Calculated properties

Compound, Space group, Method, Remark, ΔH_mix relative to Pd2P (Cmc21) and Pd2Bi (Cmc21) [meV atom⁻¹]
Pd8BiP3 (palladium bismuth phosphide), #8, GGA-PBEsol, doubtful: the cell and its end members may not have kept one structure, -15.74